MgScSi (space group Cmcm, #63) by DFT (r2SCAN) => E_form -0.46 eV per atom
SrMgSe2 (space group R-3m) by DFT (r2SCAN) => E_form -1.86 eV per atom
Ni₂NbTaB₂ (space group Pmn2₁, #31) by DFT-PBE => E_form -0.61 eV per atom
Ta5N6 (space group P-62m) by DFT (r2SCAN) => E_form -1.00 eV per atom